compound; space group; theory; ionization energy [eV]
CuV2O6(010) slab; Pbcn; r²SCAN+U+rVV10; 8.35